Calculated properties

Ge1 O8 Si1 Sn2 (C2/m, no. 12) by SevenNet-l3i5 (machine-learned potential) -> bulk modulus 207 GPa
Ca1 Hf1 Rb2 Se4 (C2/m, no. 12), +3.6% uniaxial deformation along [100] by DFT-PBEsol -> longest distance from Rb to its first shell of neighbours 3.487 Å, mean transverse strain -0.837 %
Cs1 H4 Li1 O5 S1 (Cm, no. 8), (001) biaxial strain, ε = -1.5% by HSE06@PBE -> calculated band gap 5.9 eV
F6 Mg2 O1 Zn2 (Pmmn, no. 59) by HSE06@PBE -> calculated band gap 6.0 eV
Ba3Ti2SnO9 (Cmmm), -1.2% uniaxial strain along [100] by rigid-ion Morse (force field) -> volume 13 Å³ per atom
Zr6C5N (P-3m1) by vdW-DF-cx -> calculated band gap 0.0 eV
Hf2WMo2C5 (R-3m), -3% biaxial strain in the (0001) plane, other dimensions held by PET-OMat-S (machine-learned potential) -> energy relative to the unstrained cell 45.54 meV/atom, mean in-plane stress, positive in tension -23.21 GPa
N7 Nb1 Zr6 (R-3m, no. 166), (0001) biaxial strain, ε = -1.5% by DFT-PBEsol -> lattice constant a 3.154 Å, lattice constant c 55.53 Å, density 7.686 g/cm³, mean distance to the nearest neighbour 2.246 Å, shortest distance from Nb to its first shell of neighbours 2.210 Å, longest distance from Nb to its first shell of neighbours 2.210 Å